| Formula | Symmetry | Case | Theory | Remark | Result |
|---|---|---|---|---|---|
| Rh | Fm-3m | in tension along [110], other stresses relaxed | r²SCAN | - | transverse strain (perpendicular to the load and to [001], at 11.2% tensile strain) -1.1 %; transverse strain (perpendicular to the load and to [001], at 12.5% tensile strain) -1.3 % |
| gas-phase dissociative electron attachment e⁻ + AlMe2(NCO) → AlMe2⁻ + NCO | - | - | ωB97M-V//ωB97X-D3(BJ) | not checked against measurements | thermochemical threshold energy at 0 K 4.60 eV |
| gas-phase dissociation Sn(tBu)(NMe2)3⁻ → Sn(tBu)(NMe2)2 + NMe2⁻ | - | - | ωB97M-V//ωB97X-D3(BJ) | not checked against measurements | dissociation energy at 0 K 2.12 eV |
| gas-phase dissociative ionization e⁻ + GaH2(SiMe3) → GaH2 + SiMe3⁺ + 2 e⁻ | - | - | B2GP-PLYP-D3(BJ)//ωB97X-D3(BJ) | not checked against measurements | thermochemical threshold energy at 0 K 9.13 eV |
| aqueous cleavage of the Si-Si bond of SiH3-SiH3 (a cluster model of silicon) by water (helped by NH3) | - | 3 extra explicit H2O, [etchant] = 1 M, associative pathway | ωB97M-V/SMD//B3LYP-D4 | this method missed its lab check | Gibbs energy barrier at 25 °C (largest rise from the reactants or any minimum reached first) 80.1 kJ/mol; log10 of the Eyring rate per bond in s⁻¹ (25 °C, 1 mol/L of etchant) -1.2; log10 of the second-order Eyring rate constant per bond in L mol⁻¹ s⁻¹ (25 °C, dilute limit) -1.2 |
| SiH4 adsorbed on GaN(0001) with NH2 on 3/4 of the top Ga atoms and NH3 on the remaining 1/4 | - | molecular adsorbate, areal density 0.95 nm⁻² | RPBE-D3//r2SCAN+rVV10 | not checked against measurements; the slab has an unscreened polarization field | adsorption energy (negative if bound) -0.21 eV |
| otherwise clean Si(001)-2×1, with its top two layers of Ge | - | reaction Cl* + H* → HCl(g) (recombinative desorption) at neighbouring atoms of two dimers in one row (Ge-Cl and Ge-H), in-plane supercell area 2.36 nm² | transition-state theory on HSE06-D3(BJ)//r2SCAN+rVV10 | r2SCAN+rVV10 missed its lab check on barriers; a state with two lone dangling bonds may have a lower, spin-polarized form; the products lie above the transition state | log10 of the rate constant of crossing the barrier in s⁻¹ (400 °C) 3.8; log10 of the rate constant of crossing the barrier in s⁻¹ (600 °C) 5.9; log10 of the rate constant of crossing the barrier in s⁻¹ (800 °C) 7.2; log10 of the rate constant of crossing the barrier in s⁻¹ (1000 °C) 8.1 |
| subsurface interstitial H under the Mo(110) surface | - | the most weakly bound atom of an adsorbed layer of 10.7 H atoms/nm² (6 per cell), with the others left on the surface, most stable site up to 2.15 Å deep | RPBE on rescaled rev-vdW-DF2 geometries | the same calculation in rev-vdW-DF2 missed its lab check on pure metals | energy relative to H on the surface 1.04 eV |